First-principles data

| compound | system | theory | remark | binding energy (Ca(Hf)⁰ + Sr(Hf)⁻ ⇌ (Ca(Hf)-Sr(Hf))⁻, positive means attraction) [eV] |
|---|---|---|---|---|
| baddeleyite-type hafnium dioxide | calcium-for-hafnium substitution next to a strontium-for-hafnium substitution | PBE0 | the host may rearrange around Ca_Hf–Sr_Hf(-1); the host may rearrange around Ca_Hf(0) | 1.15 |